Calculated properties

Fe2AgIO6 in R3, No. 146 by r2SCAN meta-GGA → net magnetic moment 0.0 μB/atom
In3Co2Ta3 in P-62m, No. 189 by BLYP → net magnetic moment 0.2 μB/atom